* AgCuCoF6 in P42nm: r2SCAN meta-GGA magnetic moment 0.56 μB per atom
* Ge2As2Te5 in P-3m1, biaxially strained by -2% in the (0001) plane: rev-vdW-DF2 volume 27.1 Å³ per atom
* alpha-SnO in P4/nmm, +2.4% uniaxial strain along [001], other dimensions held: LDA (VWN) calculated smallest direct gap 1.995 eV; vs lab value: unstrained SnO (P4/nmm): smallest direct gap = 2.27 eV
* molybdenum disulphide (MoS2), 2D form, +1.6% in-plane uniaxial strain perpendicular to the shortest lattice vector: GFN1-xTB (tight binding) (remark: without LO-TO splitting) highest zone-center phonon 406 cm⁻¹
* B2 CoGa, +0.8% [111] uniaxial strain: PET-MAD-S 1.6 (machine-learned potential) lowest optical phonon at the zone centre (negative if imaginary) 233.3 cm⁻¹
* cobalt aluminide (CoAl) in P2_13: WC density of states within about 0.2 eV of the Fermi level 0.812 states/eV per atom
* Na in Im-3m: r2SCAN meta-GGA density of states within about 0.2 eV of the Fermi level 0.444 states/eV per atom, mean Fermi velocity 11.15 10⁵ m/s
* Ga2AlP3 in P3m1, biaxially strained by -1% in the (0001) plane: CHGNet 0.3.0 (machine-learned potential) (remark: without LO-TO splitting) highest zone-center phonon 272 cm⁻¹
* BaCa2As2 in P-3m1: PET-OMat-S (machine-learned potential) shear modulus (Hill average) 21.29 GPa, Young's modulus (Hill average) 53.18 GPa, elastic constant C11 64.22 GPa, elastic constant C12 27.67 GPa, elastic constant C13 21.53 GPa, elastic constant C33 51.23 GPa
* ZrSiC2 in R3m: PET-MAD-S 1.6+D3(BJ) (machine-learned potential) (remark: doubtful: the cell is unstable against strain in DFT) shear modulus (Hill average) 59.37 GPa, Young's modulus (Hill average) 158.4 GPa, elastic constant C11 278.1 GPa, elastic constant C12 74.48 GPa, elastic constant C13 96.53 GPa, elastic constant C33 352.4 GPa
* GeTiO4 in P-4m2: DFT (PBEsol) lattice constant a 3.298 Å, lattice constant c 5.353 Å, density 5.261 g/cm³, mean distance to the nearest neighbour 1.853 Å
* KYSn2O6 in Amm2, at 7.5 GPa: r2SCAN meta-GGA lattice constant a 7.994 Å, lattice constant b 5.594 Å, lattice constant c 5.660 Å, density 6.054 g/cm³, mean distance to the nearest neighbour 2.110 Å, shortest distance from Y to its first shell of neighbours 2.354 Å
* iron (Fe) in I4/mmm, biaxially strained by +1% in the (001) plane: EAM (force field) (remark: doubtful: it relaxed to a cell whose proportions differ from the given one's by over 8%) energy relative to the unstrained cell 0.260 meV/atom, mean in-plane stress, positive in tension 0.106 GPa
* AuNbP2 in R-3m: PW91 calculated band gap 0.00 eV
* Ti2MoCo in P2/m: DFT (PBE) volume 14.5 Å³ per atom
* TiSi3C4 in R3m: PET-OMAD-S+D3(BJ) (machine-learned potential) bulk modulus 202 GPa